The (01$\bar{1}$) face of Ag$_{16}$Ge$_7$O$_{20}$(PO$_4$) (space group P1) was studied in r2SCAN meta-GGA, where its surface energy equals 0.65 J/m2. Within r2SCAN meta-GGA, the Th2Zn17-type Sm$_2$Fe$_{15}$Al$_2$(11$\bar{2}$3) surface is found to have a surface energy of 1.90 J/m2. Within r2SCAN meta-GGA, the (121) surface of Sr2Rh2Zn (space group Immm) is found to have a surface energy of 0.87 J/m2. Within r2SCAN meta-GGA, the Ni$_8$GeSi$_7$(010) surface (space group P$\bar{1}$) (no spin) is found to have a surface energy of 1.83 J/m2. the CeCo₃Cu₂ (11-20) surface (space group P6/mmm, #191) was studied in RPBE, where its surface energy equals 1.48 J/m2. The (213) surface of NiRh3 (space group I4/mmm) was studied in r2SCAN meta-GGA, where its surface energy equals 2.43 J/m2. Within r2SCAN meta-GGA, the (110) surface of CrAu4 (space group I4/m) is found to have a surface energy of 1.23 J/m2. the Tm$_2$Ir$_2$Cu(103) surface (space group Immm) was studied in r2SCAN meta-GGA, where its surface energy equals 1.70 J/m2. Within r2SCAN+rVV10, the Cu$_2$ZnGeTe$_4$(001) surface (space group I$\bar{4}$2m) is found to have a surface energy of 0.52 J/m2. the Bi$_2$SnSe$_4$(0001) surface (space group R$\bar{3}$m) was studied in r2SCAN+rVV10, where its surface energy equals 0.15 J/m2. Within r2SCAN meta-GGA, the Y$_2$CTe(10$\bar{1}$1) surface (space group P6$_3$/mmc) is found to have a surface energy of 0.99 J/m2. The (10-10) surface of Fe3GaAl2 (space group P63/mmc) was studied in r2SCAN meta-GGA, where its surface energy equals 1.76 J/m2. The (010) surface of Sr3P4 (space group Fdd2) was studied in r2SCAN meta-GGA, where its surface energy equals 0.60 J/m2. Within r2SCAN+U+rVV10, the Fe$_2$WO$_6$(211) surface (space group P4$_2$/mnm) is found to have a surface energy of 1.20 J/m2. the Zr$_2$GaSi(001) surface (space group Amm2) was studied in r2SCAN meta-GGA, where its surface energy equals 1.83 J/m2. Within r2SCAN meta-GGA, the TcFe$_8$(115) surface (space group Fmmm) is found to have a surface energy of 2.58 J/m2. The (11-2) surface of Ag2CdSiTe3Se (space group Cm) was studied in r2SCAN+rVV10, where its surface energy equals 0.42 J/m2. the Sc$_5$Al$_2$Ge$_2$(010) surface (space group Pnma) was studied in r2SCAN+rVV10, where its surface energy equals 1.63 J/m2. Within r2SCAN meta-GGA, the (11-26) surface of BaCu2Ga (space group R-3m) is found to have a surface energy of 0.83 J/m2. Within r2SCAN meta-GGA, the (311) surface of HgPo (space group Fm-3m) is found to have a surface energy of 0.18 J/m2. the HoB(010) surface (space group Cmcm) was studied in r2SCAN+rVV10, where its surface energy equals 0.95 J/m2. the LaGeSe$_3$(10$\bar{2}$) surface (space group P2$_1$/c) was studied in r2SCAN+rVV10, where its surface energy equals 0.49 J/m2. Within r2SCAN meta-GGA, the Pd$_5$GaAl$_2$(101) surface (space group I4/mmm) is found to have a surface energy of 1.46 J/m2. Within r2SCAN+rVV10, the Na₂HgSnTe₄ (110) surface (space group I-4, #82) is found to have a surface energy of 0.26 J/m2.